Simulation summary

Y₆NiI₁₀ in P1̄, No. 2, +1.5% strain along [001], no Poisson relaxation; PBEsol; energy relative to the unstrained cell: 1.056 meV/atom; uniaxial stress, positive in tension: 0.638 GPa